Computed values

* NaBa2O6Br (Fm-3m, no. 225): PBEsol+D3(BJ) formation energy from the elements -1.60 eV atom⁻¹
* In5AlN4Sb2 (P3m1): MS1 formation energy from the elements -0.04 eV atom⁻¹
* Mo-Co-Pt compound Mo4Co3Pt3 (P3m1, no. 156): MACE-MPA-0 (machine-learned potential) formation energy from the elements 0.06 eV atom⁻¹
* osmium gold silicide Os2Au5Si (Pbam, no. 55): PBEsol formation energy from the elements 0.29 eV atom⁻¹
* InAlBSb3 (Cm), Cm order with 57% unlike pairs: PBEsol formation energy from the elements 0.19 eV atom⁻¹
* magnesium tin telluride MgSnTe2 (P4/nmm, no. 129): MS2 (remark: doubtful: it includes the strain energy of another functional's geometry) formation energy from the elements -0.55 eV atom⁻¹
* KO2I (C2/c, no. 15): MACE-MPA-0 (machine-learned potential) formation energy from the elements -1.00 eV atom⁻¹
* BaLuCuCoO5 (P4mm, no. 99): r2SCAN formation energy from the elements -2.27 eV atom⁻¹